Q: What does LAK on r2SCAN geometries give for a Zn atom (bonded to 4 O; 3.73 Å from the defect) at an O vacancy holding one H (charge -1; as H on metal; the missing O was bonded to 2 Ga and 2 Zn; nearest metals Zn at 2.0 Å, Ga at 2.0 Å, Zn at 2.0 Å, Ga at 2.4 Å and Zn at 3.3 Å) in non-crystalline InGaZnO4 (remark: such values missed their lab check; a learned potential made the glass; metals trap two of the electrons, and in HSE06 such forms are almost never as stable as charge +1)?
A: The ⁶⁷Zn NQCC (C_Q) is -18.1 MHz.